Task: estimate the RPBE//rev-vdW-DF2 result for splitting of SiF<sub>3</sub>CH<sub>3</sub>* into co-products CH<sub>3</sub>* and SiF<sub>3</sub>* on the (0001) face of ruthenium.
Answer: energy of the transition state relative to the gas-phase reactant 1.57 eV

Q: What does optB88-vdW//rev-vdW-DF2 give for the reaction Cu(hfac)2* → Cu(hfac)* + hfac* on Al-terminated θ-CuAl2(001) precovered with 3.8 CH3 per nm² (1.83 nm² cell, hfac: hexafluoroacetylacetonate) (remark: the same calculation in rev-vdW-DF2 missed its lab check on clean surfaces' barriers; the saddle has no imaginary mode on a rigid slab; the surface itself rearranges; the search may have missed a lower arrangement of the layer)?
A: The energy of the transition state relative to the gas-phase reactant is -6.04 eV.

Q: What does RPBE//rev-vdW-DF2 give for the dissociation of adsorbed SiF<sub>3</sub>N(CH<sub>3</sub>)<sub>2</sub> into adsorbed SiF<sub>2</sub>N(CH<sub>3</sub>)<sub>2</sub> and F on the Co/Si-terminated CoSi(100) surface?
A: The energy of the transition state relative to the gas-phase reactant is 1.13 eV.

Task: estimate the r²SCAN+rVV10//rev-vdW-DF2 result for the reaction Ir(CH2CHCH2)(CO)3* → Ir(CH2CCH2)(CO)3* + H* on Ir(111) (remark: the same calculation in rev-vdW-DF2 missed its lab check; the barrier may be far too high, as the path may not begin at the reactant's lowest pose; it probably has a faster way to split).
Answer: energy of the transition state relative to the gas-phase reactant -4.17 eV

Q: What does RPBE//rev-vdW-DF2 give for the reaction SiI3CH3* → CH3* + SiI3* on Si-terminated tetragonal MoSi2(112) (remark: the surface itself rearranges; only an estimate, as no saddle converged; further bonds break past the saddle)?
A: The energy of the transition state relative to the gas-phase reactant is 1.06 eV.

Q: What does RPBE//rev-vdW-DF2 give for the reaction SiHBr3* → SiHBr2* + Br* on Si-terminated C49-TiSi2(021) (axes a < c < b) (remark: the saddle is mainly another motion than the bond's breaking; further bonds break past the saddle)?
A: The energy of the transition state relative to the gas-phase reactant is 0.72 eV.

Task: estimate the RPBE//rev-vdW-DF2 result for splitting of SiCl<sub>3</sub>CH<sub>3</sub>* into co-products CH<sub>3</sub>* and SiCl<sub>3</sub>* on the (111) face of copper (remark: a lower path, on which other bonds change too, may exist; only an estimate, as no saddle converged; further bonds break past the saddle).
Answer: energy of the transition state relative to the gas-phase reactant 2.72 eV

Task: estimate the optB88-vdW//rev-vdW-DF2 result for the reaction RhCl(PF3)2* → Rh(PF3)2* + Cl* on Rh(111) precovered with 2.5 Cl per nm² (1.57 nm² cell) (remark: the same calculation in rev-vdW-DF2 missed its lab check on clean surfaces' barriers).
Answer: energy of the transition state relative to the gas-phase reactant -3.31 eV and energy of the transition state less that on the clean surface, both relative to the gas 0.02 eV